Computed values

restructured form of adsorbate-free C54-TiSi2(001) after adsorbing 11.5 I per nm², 1.57 nm² cell by r²SCAN+rVV10 (remark: a rebuilt layer, which a real surface needn't reach; from a provisional projection) → mean Ti–Si back-bond ICOHP on the unmodified surface (bonds that stay intact, surface Ti later lifted and bonded to 3 added I) -2.12 eV, average ICOHP of the intact Ti–Si back bonds after modification for a lifted surface Ti atom bonded to 3 added I -2.40 eV